rhombohedral Sc4Pt2Ag [R-3m, No. 166], (0001) face, film 14.8 angstroms in thickness by SevenNet-l3i5 (machine-learned potential) => surface formation energy 0.85 J m-2
rhombohedral BaAgZn2 [R-3m, No. 166], (11-20) face, film 6.7 angstroms in thickness by MACE-MPA-0 (machine-learned potential) => surface formation energy 0.58 J m-2
orthorhombic CoCrO4 [Cmcm, No. 63], (110) face, film 8.9 angstroms in thickness by r²SCAN+rVV10 (remark: doubtful: it includes the strain energy of another functional's geometry) => surface formation energy 1.71 J m-2
CdTe [Pbca], (010) surface, 9.2 Å film by HSE => surface formation energy 0.15 J m-2
hexagonal BaCdOS [P63mc, No. 186], (11-20) face, film 8.3 angstroms in thickness by HSE => surface formation energy 0.52 J m-2
tetragonal LaCu2GaSn [P4/nmm, No. 129], (100) face, film 8.7 angstroms in thickness by GGA-PBEsol (remark: doubtful: the cells may differ in a second way, such as a distortion that only some of them made, so their differences needn't come from the stated change) => surface formation energy 1.29 J m-2
orthorhombic Ca2AuN [Cmcm, No. 63], (110) face, film 3.4 angstroms in thickness by GGA-PBEsol => surface formation energy 0.88 J m-2
full-Heusler MnPd2Sn, (110) face, film 4.5 angstroms in thickness by r²SCAN => surface formation energy 1.08 J m-2
orthorhombic CoGe [Pnma, No. 62], (100) face, film 10.7 angstroms in thickness by BEEF-vdW (remark: doubtful: it includes the strain energy of another functional's geometry) => surface formation energy 2.01 J m-2
rhombohedral La2PtAl6Si4 [R-3m, No. 166], (10-11) face, film 7.2 angstroms in thickness by PET-OMat-S (machine-learned potential) => surface formation energy 1.11 J m-2
hexagonal HfTiSi [P-62m, No. 189], (10-10) face, film 6.0 angstroms in thickness by r²SCAN => surface formation energy 2.58 J m-2
Zn2TaN3 [Cmc21], (100) surface, 14.6 Å film by HSE => surface formation energy 1.00 J m-2